DFT results

PBEsol gives an isolated Sb adatom on W(211) a distance to the closest W atom at the energetically most favorable site of 2.79 Å, an adatom height at the lowest-energy site, relative to the outermost atom of the clean surface of 1.45 Å, a Bader partial charge at the energetically preferred site of -0.35 e and an absolute Hirshfeld spin moment of the adatom at its most stable site of 0.00 μB.
rev-vdW-DF2 with HSE06 band edges gives an interstitial Pd atom in cubic Al₃InP₄ (space group P4̄3m, no. 215) (ordered structure, atoms exchanged with the bulk elements) (remark: a lower state may be missing; not checked against measurements) a midgap formation energy of 0.69 eV and a favored charge state for the Fermi level at the gap center of 0.00 e.
r²SCAN+rVV10 on rescaled rev-vdW-DF2 geometries predicts that a subsurface O interstitial in NiSi(010) (Ni/Si termination) (axes b < a < c, 1.7 O atoms/nm², most stable site up to 2.15 Å deep) (remark: the same calculation in rev-vdW-DF2 missed its lab check on pure metals) has an energy of absorption of oxygen with respect to gaseous H₂O minus H₂ (negative when exothermic) of 1.84 eV and an energy with respect to surface-adsorbed O of 3.11 eV.
HSE06 ΔSCF on r²SCAN+rVV10 geometries predicts that a Br atom (bonded to Hf of the surface) of reacted HBr (split into Br (on Hf) and H (on O)) on fluorinated monoclinic HfO₂(001) surface with 7.6 bridging F atoms per nm² (at a coverage of 0.95/nm²) (remark: its lab check passed, but had no case like this; one of several forms of this termination; the surface is metastable, as it has a lower form; other products may be lower) has a BE(Br 3d5/2) relative to E_vac of the surface prior to adsorption (single-line experimental calibration) of 73.94 eV.
BEEF-vdW on rescaled rev-vdW-DF2 geometries gives a single titanium atom substituted into the ruthenium lattice 2.3 Å beneath the (101̄1) face (remark: the same calculation in rev-vdW-DF2 missed its lab check on pure metals) a Ti-for-Ru substitution energy vs. solid titanium and ruthenium of -1.36 eV and an energy of segregation from the corresponding site 4.4 Å deep to this site (negative if favorable) of -0.27 eV.
LDA predicts that zinc blende AlN with Be on 4.17% of the cation sites and Ge on 4.17% of the cation sites (stress-free, one quasi-random Al44Be2Ge2N48 cell) (remark: not checked against measurements) has a unit-cell parameter a of 4.331 Å.
PBEsol ΔSCF on r²SCAN+rVV10 geometries gives a C atom (in C2H6N; bonded to 3 H and N; one of 2 alike) of reacted HfCp(NMe2)3 (split into C9H17HfN2 (on Mo and O) and C2H6N (on Mo)) on Mo(110)-(2×1) with 0.5 ML of O in threefold hollow sites (at a coverage of 0.89/nm²) (remark: not checked against measurements; other products may be lower) a work-function-corrected C 1s BE shift (adsorbate-free surface Φ added) relative to C coordinated to 3 H and one N in tris(dimethylamino)cyclopentadienylhafnium vapor of -0.40 eV.
RPBE on r²SCAN+rVV10 geometries gives an MFM capacitor at V = 0 (film: Pca21 ZrO₂ (111), both electrodes: Ru (0001)) (6 cation planes thick, hcp Ru strained to fit the film, abrupt single-domain model, polarization counted from cubic fluorite, with 1/2 H added for each outermost cation at its top interface, at the bottom electrode) (remark: the same calculation in r2SCAN+rVV10 missed its lab check; includes any change in the interface's bonding) a change in electron Schottky barrier height on polarization reversal (P away from minus toward the electrode) of -0.21 eV.
HISS predicts that a complex of a C monovacancy and B incorporated on the C sublattice in 4H-silicon carbide (C(k) and C(k) sites, total magnetization 1 μ_B (q = 0) and 0 μ_B (q = -1)) (remark: this method missed its lab check) has a charge-state transition level (0/-) referenced to the VBM of 2.34 eV and a charge-state transition level (0/-) under the CBM of 1.34 eV.
rev-vdW-DF2 predicts that an ordered monolayer of the carboxylic acid C12H22O2 (R-COOH → RCOO* + ½ H2, R = undec-10-enyl) on bare Co(0001) (3.81 molecules per nm², 1 per cell) (remark: this kind of calculation missed its lab check) has a monolayer height, measured from the uncoated surface's highest atom to the molecules' highest atom with H omitted of 12.4 Å.
LAK on r²SCAN geometries predicts that an O atom (bonded to 3 In and 1 Zn; 2.84 Å from the defect) at an O vacancy holding one H (charge +1; as H on metal; the missing O was bonded to 1 In, 1 Ga and 1 Zn; nearest metals Ga at 1.7 Å, Zn at 1.8 Å, In at 2.3 Å, Zn at 3.4 Å and In at 3.5 Å) in amorphous In-Ga-Zn-O (In:Ga:Zn = 5:1:3) (remark: such values missed their lab check; a learned potential made the glass; the sign means little, as η is near 1) has a ¹⁷O quadrupolar coupling constant C_Q of -2.00 MHz.
PBE0-D3(BJ) on r²SCAN+rVV10 geometries gives the reaction Hf-O + NH3 → Hf-NH2 + H-O of one molecule with one Hf-O bond in amorphous Hf2Si2O5N2 (at one 2.03 Å bond picked as typical, with the attacked Hf bonded to 5 O and 1 N, and the leaving O to 1 Si and 2 Hf at angles of 84° and 131° to the bond) (remark: barely checked against measurements; a learned potential made the glass; other bonds change too; probably about 0.2 eV too low, to judge by coupled cluster on molecules; the search is unsure in glasses with a metal; includes the molecule's move from another atom, where it may react more easily; the attacked bond doesn't fully break) a barrier height from the molecule's lowest-energy configuration adjacent to the bond of 1.71 eV.
harmonic transition-state theory on r²SCAN+rVV10//rev-vdW-DF2 predicts that the reaction Ni(tmeda)* → Ni* + tmeda* on Al-terminated NiAl(100) (tmeda: tetramethylethylenediamine) (remark: the same calculation in rev-vdW-DF2 missed its lab check on barriers) has a base-10 logarithm of the forward reaction rate constant in s⁻¹ at 200 °C of 4.2, a base-10 logarithm of the forward reaction rate constant in s⁻¹ at 300 °C of 5.9, a base-10 logarithm of the forward reaction rate constant in s⁻¹ at 400 °C of 7.0 and a log₁₀(k_−1/s⁻¹), reverse step, per site with θ = 1 for each reacting adsorbate, T = 300 °C of 9.2.
r²SCAN+rVV10 gives the band of the antisymmetric C-H stretch of CH3 bonded to Ge (2 modes per cell) at the reacting site after the step GeH3CH3(g) → GeH2CH3* + H* (at the two atoms of one dimer (bare Si and bare Si)) on bare silicon (001) surface with a 2×1 reconstruction (2.4 nm² per periodic cell) (remark: not checked against measurements; the product may have lower forms) an infrared intensity I_⊥ (per cell, field perpendicular to the surface plane) of 2.9 km/mol.
ωB97X-D3(BJ) gives gaseous TiCl3(dmp)⁻ (doublet, anion of: trichloro(3-dimethylaminopropyl)titanium) an E_ZPE of 4.688 eV.
HSE06 (partly with r²SCAN force constants) + T-matrix and Boltzmann transport predicts that B incorporated on the Si sublattice in beta-silicon nitride (charge q = 0, spin moment 1 μ_B, n_def = 1×10²⁰ cm⁻³, orientationally averaged) (remark: the same calculation in r2SCAN missed its lab check; leaves out scattering by the defect's spin or reorientation; this method makes the pure crystal's conductivity far too high) has an increase in inverse thermal conductivity at 300 K of 1.8 m K/kW.
r2SCAN predicts that the polar Pca2₁ phase of HfO₂ with 12.5 cat.% Sc and 6.25 cat.% W (zero external stress, single Hf₂₆Sc₄W₂O₆₄ SQS cell, concerted ferroelectric switching via tetragonal geometry) (remark: not checked against measurements; the tetragonal structure is distorted) has a ferroelectric switching energy barrier of 50.3 meV per formula unit, an energy of the switched state referenced to the as-built state, dopants staying on the same sites of 0.9 meV per formula unit and a P_s = ΔP/2 along the c axis of 48.7 μC/cm2.
ωB97M-V//ωB97X-D3(BJ) predicts that the gas-phase protolysis WH2Cp2 + HBr → WHCp2Br + H2 (remark: this method missed its lab check on activation energies) has a Δ‡H at 298 K (singlet PES, referenced to separated reactants) of 92.4 kJ/mol.
r²SCAN+rVV10 gives the reaction Si-O + H2 → Si-H + H-O of one molecule with one Si-O bond in a-SiOₓ (x = 1.75, Si₄₀O₇₀ model) (single site selected for low E_TS, d(Si–O) = 1.65 Å, θ(Si–O–Si) = 146°, attacked Si bonded to 2 O + 2 Si, leaving O to 2 Si) (remark: this method missed its lab check on reaction energies; the glass is a bond-switching model) a ΔE_r with respect to the isolated gas molecule and the empty glass host (exothermic if < 0) of 1.18 eV.
r2SCAN gives an interstitial B atom in tetragonal Ti₂CN (space group I4₁/amd, no. 141) (B₂H₆/H₂ atmosphere at 1 bar per gas, in the absence of compound formation) (remark: not checked against measurements) a log10 of the boron solubility (atoms per host atom) at 100 °C of -44.7, a log10 of the boron solubility (atoms per host atom) at 400 °C of -22.5 and a log10 of the boron solubility (atoms per host atom) at 800 °C of -12.1.
TASK predicts that interstitial H near the HfO₂/GaN(0001) interface (depth 1.3 Å in amorphous HfO₂ from interface 1 (Ga-polar (0001) GaN/a-HfO₂), q = +1: bonded to 1 O, q = -1: bonded to 2 Hf) (remark: one site in one model; shallow levels aren't counted; includes a wider rearrangement of the stack) has an equilibrium charge state with E_F = E_VBM of GaN of 1 e and a stable charge state at the CBM of GaN of -1 e.
r²SCAN+rVV10 predicts that the reaction O-Ti(OMe)3* + H2O → O-Ti(OH)(OMe)2* + MeOH (co-reactant's ligand exchange; following O-H* + Ti(OMe)4 → O-Ti(OMe)3* + MeOH; the grafted Ti is bonded to one O and one OH of the surface) on α-cristobalite SiO2(101) with 4.9 single silanols per nm² (1.63 nm² cell) (remark: this method missed its lab check on barriers) has a transition-state energy above the adsorbed reactants of 0.32 eV, a TS energy relative to isolated reactants of -0.48 eV, a reverse barrier from the adsorbed products of 0.19 eV and an effective activation barrier E_eff (maximum height of any state above any preceding state, desorption included) of 0.97 eV.
r²SCAN-D4//ωB97X-D3(BJ) predicts that the gas-phase dissociative electron attachment e⁻ + VO(OEt)3 → VO(OEt)2⁻ + OEt (remark: not checked against measurements; a structure keeps a stray imaginary mode) has a thermodynamic threshold energy at 0 K of 2.85 eV.
HSE06 on r²SCAN geometries gives a Ga atom (bonded to 4 O; 3.48 Å from the defect) at an O vacancy holding two H (charge 0; as two H on metals; the missing O was bonded to 2 In and 2 Ga; nearest metals Ga at 2.2 Å, In at 2.3 Å, In at 2.4 Å, Ga at 2.5 Å and In at 3.4 Å) in amorphous In-Ga-Zn-O (In:Ga:Zn = 2:3:1) (remark: such values missed their lab check; a learned potential made the glass) a C_Q(⁷¹Ga) of -8.2 MHz.
optB88-vdW//rev-vdW-DF2 predicts that Zr(CH₃)₂* → Zr(CH₃)* + CH₃* on the Si-terminated ZrSi₂(021) surface (c < a < b) (remark: the same calculation in rev-vdW-DF2 missed its lab check; the barrier may be too low, as DFT didn't follow the whole path) has a reaction barrier measured from the adsorbed reactant of 0.24 eV.
ωB97M-V//ωB97X-D3(BJ) gives gaseous VCl2(NiPr2) (name: dichloro(diisopropylamido)vanadium) (remark: not checked against measurements) an adiabatic electron affinity of 1.81 eV.
optB86b-vdW gives a parallel bilayer of H-WTe2 on ZrS2 in AbC CaC stacking (sites lettered from the bottom, anions in capitals, strained to a common lattice) (remark: not checked against measurements; rough, as the gap is nearly or fully closed) an electrostatic potential offset between vacuum plateaus (top minus bottom) of 630.7 mV.
r²SCAN-D4//ωB97X-D3(BJ) predicts that the product complex of the gas-phase protolysis MnCp2 + CH3SH → Mn(CH3S)Cp + CpH (sextet) (remark: not checked against measurements; a ground state's spin is unsure) has a relative enthalpy ΔH at 298 K (isolated reactants taken as zero) of -17.6 kJ/mol.
r²SCAN+rVV10 gives a free-standing (101) film of 6 cation layers cut from tetragonal (P42/nmc) Hf0.5Zr0.5O2 (indexed on a 3.6 × 3.6 × 5.2 Å cell, Hf and Zr in alternate planes, bare, doped with 1 Ba for Hf and 1 O vacancy per 45 Å² cell, dopants in the outermost cation layer) (remark: not checked against measurements; the doped film is only metastable) a mean doping-induced bond-vector change in cation layer 1 from the dopant-side face of 0.60 Å, a mean doping-induced bond-vector change in cation layer 2 from the dopant-side face of 0.27 Å, a mean doping-induced bond-vector change in cation layer 3 from the dopant-side face of 0.10 Å, a mean doping-induced bond-vector change in cation layer 4 from the dopant-side face of 0.03 Å, a mean doping-induced bond-vector change in cation layer 5 from the dopant-side face of 0.01 Å and a mean doping-induced bond-vector change in cation layer 6 from the dopant-side face of 0.02 Å.
PBEsol predicts that the band of the Mo-Cl stretch of Cl bonded to Mo (one mode per cell) at the reacting site after the step MoO2Cl2 → MoO2Cl* + Cl* on Ir(111) (clean) (1.0 nm² per periodic cell) (remark: not checked against measurements; the product may have lower forms) has an infrared intensity I_⊥ (per cell, field perpendicular to the surface plane) of 45 km/mol.
ωB97M-V//ωB97X-D3(BJ) predicts that the gas-phase dissociation Ti(NMe2)3(SMe)⁻ → Ti(NMe2)3 + SMe⁻ (remark: not checked against measurements) has a dissociation energy (T = 0 K) of 2.35 eV.
r²SCAN+rVV10 gives O adsorbed on clean diamond C(100)-2×1 with unbuckled dimers, 7.9 atoms/nm² (1.01 nm² slab cell) (remark: a rebuilt layer, which a real surface needn't reach; r2SCAN+rVV10's magnetism here may be an artefact) a mean Bader charge of lifted surface C bonded to 2 O from the added atoms, before modification of -0.04 e and a post-modification mean Bader charge, lifted surface C bonded to 2 added O of 1.67 e.